monoclinic Al2TaNbO8 in Cm, #8 by PBEsol (remark: doubtful: the cell and its end members may not have kept one structure) → energy of mixing from AlTaO4 and AlNbO4 in the Cmc21 structure 1.957 meV/atom